Computed values

Calculations on Ni substituting for Co in Heusler TiCo2Al (Fm-3m) (1 in 16) with GGA-PBEsol yield an energy of substitution of 0.1 eV.